DFT results

C12H28Br12Cu6N4Pb (space group R-3)
functional: r2SCAN+rVV10
shear modulus: 8.1 GPa
Young's modulus E: 21.7 GPa
Poisson's ratio: 0.34
density: 3.63 g/cm3
B: 23.0 GPa
universal anisotropy index (5G_V/G_R + K_V/K_R − 6): 0.81

BaCuScSeS₂ (space group Cmcm, No. 63)
functional: r2SCAN meta-GGA
shear modulus: 19.2 GPa
Young's modulus E: 51.7 GPa
Poisson's ratio: 0.35
density: 4.76 g/cm3
B: 57.1 GPa
universal anisotropy index (5G_V/G_R + K_V/K_R − 6): 27

LaYRhCu (space group Amm2, No. 38)
functional: r2SCAN meta-GGA
shear modulus: 20.3 GPa
Young's modulus E: 55.7 GPa
Poisson's ratio: 0.37
density: 7.17 g/cm3
B: 72.2 GPa
universal anisotropy index (5G_V/G_R + K_V/K_R − 6): 0.71

ordered Hf₀.₂₅Zr₀.₇₅As₀.₅P₀.₅ (space group P3m1, No. 156)
functional: r2SCAN meta-GGA
shear modulus: 83.0 GPa
Young's modulus E: 207 GPa
Poisson's ratio: 0.25
density: 7.15 g/cm3
B: 137 GPa
universal anisotropy index (5G_V/G_R + K_V/K_R − 6): 0.60

La₂YMg₃ (space group P4/mmm, No. 123)
functional: r2SCAN meta-GGA
shear modulus: 20.8 GPa
Young's modulus E: 52.4 GPa
Poisson's ratio: 0.26
density: 4.04 g/cm3
B: 36.6 GPa
universal anisotropy index (5G_V/G_R + K_V/K_R − 6): 3.6

BaFe₂F₇ (space group P1̄, No. 2)
functional: r2SCAN+U
shear modulus: 26.7 GPa
Young's modulus E: 69.7 GPa
Poisson's ratio: 0.31
density: 4.71 g/cm3
B: 59.9 GPa
universal anisotropy index (5G_V/G_R + K_V/K_R − 6): 0.61

Rb₂Li₂CeO₄ (space group C2/m, No. 12)
functional: r2SCAN meta-GGA
shear modulus: 27.5 GPa
Young's modulus E: 71.7 GPa
Poisson's ratio: 0.30
density: 4.70 g/cm3
B: 58.3 GPa
universal anisotropy index (5G_V/G_R + K_V/K_R − 6): 5.0

LaNi₃Cu₂ (space group P6/mmm, No. 191)
functional: r2SCAN meta-GGA
shear modulus: 55.0 GPa
Young's modulus E: 145 GPa
Poisson's ratio: 0.32
density: 8.47 g/cm3
B: 136 GPa
universal anisotropy index (5G_V/G_R + K_V/K_R − 6): 0.13

C₁₄H₉Cl₂N (space group P1̄, No. 2)
functional: r2SCAN+rVV10
shear modulus: 4.3 GPa
Young's modulus E: 11.6 GPa
Poisson's ratio: 0.34
density: 1.58 g/cm3
B: 11.8 GPa
universal anisotropy index (5G_V/G_R + K_V/K_R − 6): 4.7

AgHg₂InS₄ (space group I4̄2m, No. 121)
functional: r2SCAN+rVV10
shear modulus: 13.0 GPa
Young's modulus E: 36.4 GPa
Poisson's ratio: 0.40
density: 6.27 g/cm3
B: 62.3 GPa
universal anisotropy index (5G_V/G_R + K_V/K_R − 6): 1.5

AgMnTiS₄ (space group Imma, No. 74)
functional: r2SCAN meta-GGA
shear modulus: 19.6 GPa
Young's modulus E: 54.2 GPa
Poisson's ratio: 0.39
density: 4.13 g/cm3
B: 79.1 GPa
universal anisotropy index (5G_V/G_R + K_V/K_R − 6): 1.8

HgIn₄Te₃ (space group Pmn2₁, No. 31)
functional: r2SCAN+rVV10
shear modulus: 7.5 GPa
Young's modulus E: 20.8 GPa
Poisson's ratio: 0.39
density: 5.81 g/cm3
B: 30.5 GPa
universal anisotropy index (5G_V/G_R + K_V/K_R − 6): 0.14

tetragonal Ba₂YCu₃O₆
functional: r2SCAN meta-GGA
shear modulus: 47.6 GPa
Young's modulus E: 124 GPa
Poisson's ratio: 0.30
density: 6.13 g/cm3
B: 96.6 GPa
universal anisotropy index (5G_V/G_R + K_V/K_R − 6): 1.6
expt.: density 6.19 g/cm³ (tetragonal oxygen-defect perovskite, single crystal, X-ray density from cell, single-crystal X-ray diffraction), bulk modulus 125 GPa (tetragonal, high-pressure X-ray diffraction)

La₆InSn (space group P4/mmm, No. 123)
functional: r2SCAN meta-GGA
shear modulus: 24.3 GPa
Young's modulus E: 60.4 GPa
Poisson's ratio: 0.24
density: 6.81 g/cm3
B: 39.0 GPa
universal anisotropy index (5G_V/G_R + K_V/K_R − 6): 0.28

TiNb₂Mn₃ (space group P4/mmm, No. 123)
functional: r2SCAN meta-GGA
shear modulus: 87.6 GPa
Young's modulus E: 229 GPa
Poisson's ratio: 0.31
density: 7.96 g/cm3
B: 201 GPa
universal anisotropy index (5G_V/G_R + K_V/K_R − 6): 1.0

ZrOsGe (space group P6̄2m, No. 189)
functional: r2SCAN meta-GGA
shear modulus: 105 GPa
Young's modulus E: 270 GPa
Poisson's ratio: 0.29
density: 11.8 g/cm3
B: 212 GPa
universal anisotropy index (5G_V/G_R + K_V/K_R − 6): 0.13